| Formula | Space group | Functional | Result |
|---|---|---|---|
| NiHf6Sb2 | P-62m | r2SCAN | DOS at E_F with SOC 0.54 per eV per atom |
| Ce2TlCs3Te6 | C2/m | r2SCAN with spin–orbit coupling | magnitude of the valence-band spin splitting 0.00 meV; linear-in-k valence-band spin-splitting parameter 0.00 eV Å; CB spin splitting 0.00 meV; spin-splitting parameter α of the conduction band 0.00 eV Å |
| ScCa2SbO6 | P21/m | r2SCAN | rigidity modulus 91.7 GPa; Young's modulus E 231 GPa; transverse contraction ratio 0.26; density ρ 4.66 g/cm3; bulk modulus of elasticity 159 GPa; universal anisotropy 0.05 |
| HfRhPtZn | F-43m | r2SCAN | n(Zn 3d) per atom summed over filled states 10; centroid of the occupied Zn 3d PDOS (E_F = 0) -7.54 eV |
| ScAuS2 | P2/c | r2SCAN shifted to the HSE06 gap | calculated optical absorption onset relative to E_g 0.67 eV; E_onset (direct absorption, α = 10/μm) 2.73 eV; direct contribution to the absorption coefficient at 589 nm 0.00 per μm; limiting efficiency of a 0.5-micrometre-thick solar cell based on the direct absorption spectrum 8.1 % |
| AuAgY3 | Cmcm | r2SCAN | DOS at E_F with SOC 0.56 per eV per atom |
| SnV2C MAX phase | P63/mmc | r2SCAN | formation energy from the elements -0.4 eV atom⁻¹ |
| SnInPd4Ba2 | P-3m1 | r2SCAN | average QTAIM charge of Ba 1.29 e; average QTAIM charge of Pd -0.73 e; average QTAIM charge of In 0.26 e; average QTAIM charge of Sn 0.10 e |
| Bi2O2S | I4/mmm | r2SCAN shifted to the HSE06 gap with spin–orbit coupling | calculated optical absorption onset relative to E_g 0.75 eV; E_onset (direct absorption, α = 10/μm) 2.26 eV; direct contribution to the absorption coefficient at 589 nm 2.5 per μm; limiting efficiency of a 0.5-micrometre-thick solar cell based on the direct absorption spectrum 12.5 % |
| NaBaH | P4/nmm | r2SCAN+rVV10 | average QTAIM charge of Na -0.36 e; average QTAIM charge of Ba 1.15 e; average QTAIM charge of H -0.78 e |
| Ba2SrAg6 | P6/mmm | r2SCAN | optical dielectric constant (real part, 633 nm) -8.2; imaginary part of the dielectric constant at a wavelength of 633 nm 13 |
| AuPtHf | I4mm | r2SCAN | ⟨V_Bader⟩(Hf) 12.2 Å³; ⟨V_Bader⟩(Pt) 20.6 Å³; ⟨V_Bader⟩(Au) 20.2 Å³ |